DFT results

We ran PET-OMat-S (machine-learned potential) on Cr4 Hf1 Zn3 (space group P4/mmm) (same cell size and shape as HfCr$_{4}$Al$_{3}$) and found that its elastic stiffness constant C$_{44}$ is 81.33 GPa, its ν$_{VRH}$ is 0.283, its speed of sound (longitudinal, polycrystalline) is 4.828 km/s, its polycrystalline shear wave velocity is 2.657 km/s and its Debye temperature (elastic) is 358.6 K.
When La$_{3}$Ni$_{2}$O$_{6}$ (La326) (space group I4/mmm) (ε$_{biax}$ = +2.4% in the (001) plane) is calculated with r2SCAN meta-GGA, the lattice strain perpendicular to the (001) planes is -1.525 %.
We ran r2SCAN meta-GGA on In2 Pd1 (space group Fm-3m) and found that its incompressibility is 89 GPa.
We ran HSE06 hybrid DFT on ordered LaZnAl$_{0.75}$In$_{0.25}$ (space group Pm) (uniaxial strain ε = -1.5% along [100]) and found that its volume is 23.8 A^3/atom.
We ran PET-OMat-S (machine-learned potential) on Pt1 Ta2 (space group I4/mcm) and found that its volume is 17.7 A^3/atom.
When rutile SnO2 (space group P42/mnm) (+1.5% shear strain between [110] and [001]) is calculated with PBEsol+D3, the strain energy is 0.673 meV/atom and the τ$_{shear}$ is 1.167 GPa.
We ran AM05 on Cd1 O1 Zr3 (space group Cmcm) and found that its mean density of states in a window of roughly ±0.2 eV centred on E$_{F}$ is 0.684 states/eV per atom.
We ran TM on Pt4NiCu5 (space group P4/mmm) (+2% biaxial strain in the (001) plane) (remark: doubtful) and found that its mean density of states in a window of roughly ±0.2 eV centred on E$_{F}$ is 1.039 states/eV per atom, its electron spin polarization in an energy window around E$_{F}$ is -23.16 % and its maximum local spin moment is 0.294 μB.
When Rh1 Si2 (space group Fm-3m) is calculated with r2SCAN meta-GGA, the formation energy is -0.49 eV per atom.
We ran GGA-PBEsol on Co1 Ni2 Ru2 (space group I4mm) and found that its formation energy is 0.15 eV per atom.
We ran HSE06+D3(BJ) on Se2 Te1 Ti1 (space group Pm) (uniaxial strain ε = +2.4% along [100]) and found that its calculated electronic band gap is 0.00 eV.
We ran r2SCAN meta-GGA on Ag1 P1 Ru1 (space group F-43m) and found that its formation energy is 0.07 eV per atom.